Formula; Space group; System; Method; Remark; Principal ⁸⁹Y hyperfine value (smallest in size) [MHz]; Principal ⁸⁹Y hyperfine value (middle in size) [MHz]; Principal ⁸⁹Y hyperfine value (largest in size) [MHz]
bixbyite yttrium oxide; -; substitutional Ge on the Y site next to a vacant Y site, charge -1, spin 1/2, on the Y site with 6 O at a mean 2.28 Å and the Y site with 6 O at a mean 2.28 Å, about C1 symmetry, nucleus: Y with 6 O at 2.20 to 2.49 Å, 2.21 Å from the atom with the most spin; HSE06; "this charge is never the stable one; the isotropic part lacks core polarization"; 8.44; 8.70; 8.81
ordered Hf₀.₅Zr₀.₅O₂; Pc, no. 7; substitutional Y on the Hf site next to substitutional Y on the Zr site, polar orthorhombic phase, Hf and Zr in alternate (001) planes, charge -1, spin 1/2, about C1 symmetry, nucleus: Y with 8 O at 2.15 to 2.98 Å, part of the defect, 2.38 Å from the atom with the most spin; HSE06; "this charge is never the stable one; the isotropic part lacks core polarization"; -0.11; 1.62; 1.72